First-principles data

r2SCAN with HSE06 band edges run on α-SrCN2 (#62), Li dopant on a Sr site (remark: further charges may be stable) finished: zero-phonon line for electron capture in charge state 0 = 3.48 eV, reorganization energy for electron capture by the q = 0 defect = 0.87 eV, ⟨ħω⟩ (e⁻ capture, initial q = 0) = 55 meV, S (Huang–Rhys, lower bound) for e⁻ capture at q = 0 = 15.8, classical electron capture barrier for charge state 0 = 1.96 eV, emission peak energy for radiative electron capture in charge state 0 = 2.61 eV